According to r2SCAN+rVV10, 1L CuInP2S6 (CuInP2S6 structure type) (biaxially strained by -1%, homogeneous polarization reversal with the lattice clamped) (remark: not checked against measurements) has a switching barrier of 220.05 meV per 10-atom cell.